Calculated properties

DFT-PBEsol gives a Ru adatom on V(110) an adatom–V bond length (shortest) at the lowest-barrier diffusion transition state of 2.20 Å, an adatom height at the transition state of the easiest hop, relative to the clean surface's outermost atom of 1.66 Å, a net Bader charge at the saddle point of the lowest-energy hopping path of -0.80 e and an absolute Hirshfeld spin moment of the adatom at the saddle point of the easiest hop of 0.00 μ_B.